Calculated properties

1. iridium thermal ALD on the Ir(100) surface by alternating Ir(acac)(CO)2 and HCOOH pulses, doses: 10 Pa for 2 s then 100 Pa for 10 s, with 5 s purges, acac: acetylacetonate: a mean-field microkinetic model on RPBE//rev-vdW-DF2 (worse than guessing on published processes) (remark: this model missed its lab check; the model has no sink for the precursor's carbon, so any that stays limits growth; self-limited growth) net Ir deposition per ALD cycle at 400 °C 1.7 atoms/nm²